[PBE] AlGaN₂ (No. 166) (remark: doubtful: it includes the strain energy of another functional's geometry): enthalpy of formation = -0.6 eV/atom
[rigid-ion Morse (force field)] ZnMgO₂ (No. 166): relative total energy (Pc phase taken as zero) = -94.73 meV atom⁻¹